formula; method; remark; result
the reaction SiF2I* → SiF2* + I* on Si-terminated hexagonal MoSi2(10-11); rev-vdW-DF2; the surface itself rearranges; "TS Si···I distance (bond cleavage) 3.02 angstrom; TS imaginary mode frequency with a frozen slab (absolute value) 126 cm-1; Bader charge on the adsorbate in the transition state (net) -0.48 e; change in forward activation energy on including zero-point energy -0.01 eV"
dissociation of adsorbed SiCl2I into SiCl2* and I* on Si-terminated CoSi2(111); rev-vdW-DF2; -; "TS Si···I distance (bond cleavage) 2.71 angstrom; TS imaginary mode frequency with a frozen slab (absolute value) 21 cm-1; Bader charge on the adsorbate in the transition state (net) -0.12 e; change in forward activation energy on including zero-point energy -0.01 eV"
SiHI3_ad → SiHI2_ad + I_ad on TiSi2(021) (C49 phase, Si termination, axes b > c > a); rev-vdW-DF2; the saddle is mainly another motion than the bond's breaking; "TS Si···I distance (bond cleavage) 2.50 angstrom; TS imaginary mode frequency with a frozen slab (absolute value) 118 cm-1; Bader charge on the adsorbate in the transition state (net) -0.18 e; change in forward activation energy on including zero-point energy -0.03 eV"
dissociation of adsorbed SiBrI2 into SiBrI* and I* on Si-terminated NbSi2(10-12); rev-vdW-DF2; -; "TS Si···I distance (bond cleavage) 3.27 angstrom; TS imaginary mode frequency with a frozen slab (absolute value) 45 cm-1; Bader charge on the adsorbate in the transition state (net) -0.52 e; change in forward activation energy on including zero-point energy -0.01 eV"
the reaction SiCl2I* → SiCl2* + I* on Ru/Si-terminated CsCl-type RuSi(110); rev-vdW-DF2; the saddle has no imaginary mode on a rigid slab; "TS Si···I distance (bond cleavage) 3.34 angstrom; Bader charge on the adsorbate in the transition state (net) -0.05 e; change in forward activation energy on including zero-point energy -0.02 eV"
elementary step SiCl2I* → SiCl2* + I* on the Si-terminated (011) surface of PtSi (axes b < a < c); rev-vdW-DF2; -; "TS Si···I distance (bond cleavage) 2.87 angstrom; TS imaginary mode frequency with a frozen slab (absolute value) 41 cm-1; Bader charge on the adsorbate in the transition state (net) -0.04 e; change in forward activation energy on including zero-point energy -0.02 eV"
SiI* + H* → HI* + Si* on an Ni/Si-terminated NiSi(111) slab; rev-vdW-DF2; -; "TS Si···I distance (bond cleavage) 3.29 angstrom; iodine-hydrogen distance in the activated complex (bond being formed) 1.79 angstrom; TS imaginary mode frequency with a frozen slab (absolute value) 53 cm-1; Bader charge on the adsorbate in the transition state (net) -0.05 e; change in forward activation energy on including zero-point energy -0.10 eV"
dissociation of adsorbed SiH2I into SiH2* and I* on Si-terminated TaSi2(10-12); rev-vdW-DF2; -; "TS Si···I distance (bond cleavage) 2.90 angstrom; TS imaginary mode frequency with a frozen slab (absolute value) 56 cm-1; Bader charge on the adsorbate in the transition state (net) -0.53 e; change in forward activation energy on including zero-point energy -0.02 eV"
surface decomposition of SiCl3I* to SiCl3* + I* on the Si termination of tetragonal-phase WSi2(112); rev-vdW-DF2; -; "TS Si···I distance (bond cleavage) 2.54 angstrom; TS imaginary mode frequency with a frozen slab (absolute value) 86 cm-1; Bader charge on the adsorbate in the transition state (net) -0.24 e; change in forward activation energy on including zero-point energy -0.02 eV"
dissociation of adsorbed SiI2OH into SiIOH* and I* on Si-terminated Mo3Si(110); rev-vdW-DF2; -; "TS Si···I distance (bond cleavage) 4.04 angstrom; TS imaginary mode frequency with a frozen slab (absolute value) 16 cm-1; Bader charge on the adsorbate in the transition state (net) -0.41 e; change in forward activation energy on including zero-point energy 0.00 eV"
the reaction SiF2I2* → SiF2I* + I* on Si-terminated MnP-type RhSi(011) (axes b < a < c); rev-vdW-DF2; -; "TS Si···I distance (bond cleavage) 2.86 angstrom; TS imaginary mode frequency with a frozen slab (absolute value) 42 cm-1; Bader charge on the adsorbate in the transition state (net) -0.31 e; change in forward activation energy on including zero-point energy -0.03 eV"
dissociation step SiI(a) → I(a) + Si(a) on Ni2Si(100) (δ phase, Ni termination, b < a < c); rev-vdW-DF2; -; "TS Si···I distance (bond cleavage) 3.75 angstrom; TS imaginary mode frequency with a frozen slab (absolute value) 34 cm-1; Bader charge on the adsorbate in the transition state (net) 0.21 e; change in forward activation energy on including zero-point energy 0.00 eV"